Simulation summary

Q: What does r²SCAN+rVV10 give for orthorhombic AgKCsSeCl (Cmc2$_{1}$, #36)?
A: The heat of formation is -1.38 eV atom⁻¹.